DFT results

Q: What does r²SCAN give for LaY5As6 in C2/m?
A: The volume per atom is 25.6 Å3/atom.